First-principles data

Formula; Space group; Functional; Shear elastic modulus [GPa]; Young's modulus of elasticity [GPa]; Poisson coefficient; Density ρ [g/cm³]; Bulk modulus [GPa]; Universal anisotropy
tetragonal TiTe (titanium(II) telluride); I4_1md; r2SCAN meta-GGA; 59.4; 148; 0.24; 6.87; 95.5; 0.33